In4Te3N in Pm-3m | DFT-HSE06 | density of states within about 0.4 eV of the Fermi level 0.333 states/eV per atom